Computed values

According to transition-state theory on rev-vdW-DF2//r²SCAN+rVV10 (no better than guessing on published processes), the initial uptake of HfCl4 after the inhibitor acetylacetone (enol) (100 Pa; a full layer wherever it stays) on bare Cu(111) against SiOCH (modelled by methylated amorphous SiO2 with 2.8 Si-CH3 and 1.4 OH per nm²) (10 Pa precursor partial pressure) (remark: this method missed its lab check on sticking probabilities; first steps on ideal surfaces, not a film's selectivity; one patch of a glass that a learned potential made; the limits are for a further step that takes 1 s or no time; the slab may have a lower form; this approach missed its lab check on selectivity; uptake on Cu(111) may be too high) has a lower limit of log10 of the uptake-rate ratio Cu(111)/SiOCH at 150 °C of -7.3, a lower limit of log10 of the uptake-rate ratio Cu(111)/SiOCH at 250 °C of -8.1, a lower limit of log10 of the uptake-rate ratio Cu(111)/SiOCH at 350 °C of -8.7, an upper limit of log10 of the uptake rate on Cu(111) over that on SiOCH at 150 °C of 1.5, an upper limit of log10 of the uptake rate on Cu(111) over that on SiOCH at 250 °C of 2.0 and an upper limit of log10 of the uptake rate on Cu(111) over that on SiOCH at 350 °C of 2.3.